Compound	Symmetry	Case	Functional	Remark	Result	observed
ScTiN (scandium titanium nitride)	P-6m2	in the unit cell of ScZrN	LDA	-	electronic density of states near the Fermi level (within about 0.2 eV) 0.651 states/eV per atom	-
Ba2Ga3Si (barium gallium silicide)	Amm2	-	r²SCAN	doubtful: two programs disagree under PBEsol	unit-cell parameter b 4.327 Å; lattice parameter c 7.483 Å; mean nearest-neighbour (NN) distance of gallium for a coordination number of 3 2.496 Å	-
Ba2MnZn2As2O2	I4/mmm	+0.5% biaxial strain in the (001) plane	HSE06	-	average volume per atom 19.7 Å³ per atom	-
Sr3Lu4O9 (strontium lutetium oxide)	R32	-	PBEsol	-	calculated bandgap 3.04 eV	-
Sr2Li2CoO2S2	I4/mmm	-	PBEsol	-	average volume per atom 15.4 Å³ per atom	-
BaRuAs (barium ruthenium arsenide)	P4/nmm	-	r²SCAN	-	mass per unit volume 5.941 g/cm³; mean nearest-neighbour (NN) spacing 2.748 Å; unit cell dimension a 4.199 Å; lattice parameter c 9.935 Å; average nearest-neighbor distance at the 4-coordinate As site 2.439 Å	-
MgO (magnesium oxide)	Pm-3m	-	HSE06+BSE	-	refractive index at 589 nm including excitonic effects 1.962	MgO (periclase, Fm-3m): refractive index = 1.74 (visible light)
Sc2S2Te	Immm	+1.5% biaxial strain in the (100) plane	M08-HX	-	calculated bandgap 3.83 eV	-
SrMgLa2	Pmm2	-	PET-OMat-S (machine-learned potential)	-	average volume per atom 36.9 Å³ per atom	-
intermetallic Ta2WNb2	I4mm	-	PET-OMat-S (machine-learned potential)	-	heat of formation -0.02 eV atom⁻¹	-
Ba2MnZn2Sb2O2	I4/mmm	-	PBEsol	-	heat of formation -1.20 eV atom⁻¹	-
intermetallic LaPd2Al	R-3m	-	PBEsol	-	calculated bandgap 0.00 eV	-